At the r2SCAN level, MnFeGa intermetallic (P63/mmc) shows a theoretical density of 7.50 g/cm^3, an energy above the convex hull of competing phases of 71 meV/atom, an energy of cohesion of 3.67 eV atom⁻¹ and a Fermi-level density of states of 0.22 per eV per atom.
At the r2SCAN level, Ga8Zr32BN24 (P-6m2) (nonmagnetic calculation) shows a theoretical density of 7.07 g/cm^3, an energy of cohesion of 6.59 eV atom⁻¹ and a Fermi-level density of states of 0.316 per eV per atom.
According to r2SCAN, YFe2 intermetallic (P63/mmc) has a theoretical density of 6.59 g/cm^3, an energy above the convex hull of competing phases of 63 meV/atom, an energy of cohesion of 4.44 eV atom⁻¹ and a Fermi-level density of states of 0.99 per eV per atom.
According to r2SCAN+rVV10, the mercury zinc sulfide Hg3ZnS4 (P-43m) has a theoretical density of 6.92 g/cm^3, an energy above the convex hull of competing phases of 42 meV/atom and an energy of cohesion of 2.41 eV atom⁻¹.
At the r2SCAN level, the cerium tungsten carbide Ce2WC2 (P42/mnm) shows a theoretical density of 9.65 g/cm^3, an energy above the convex hull of competing phases of -36 meV/atom, an energy of cohesion of 6.57 eV atom⁻¹ and a Fermi-level density of states of 1.00 per eV per atom.
At the r2SCAN level, the zirconium sulfide Zr5S2 (C2/c) shows a theoretical density of 6.28 g/cm^3, an energy above the convex hull of competing phases of 58 meV/atom, an energy of cohesion of 5.92 eV atom⁻¹ and a Fermi-level density of states of 0.56 per eV per atom.
At the r2SCAN level, Mn3Co4Ge (P4/mmm) shows a theoretical density of 8.55 g/cm^3, an energy above the convex hull of competing phases of 36 meV/atom, an energy of cohesion of 4.25 eV atom⁻¹ and a Fermi-level density of states of 0.51 per eV per atom.
According to r2SCAN, Sr2Pt2Al intermetallic (C2/c) has a theoretical density of 8.29 g/cm^3, an energy above the convex hull of competing phases of -22 meV/atom, an energy of cohesion of 4.68 eV atom⁻¹ and a Fermi-level density of states of 0.27 per eV per atom.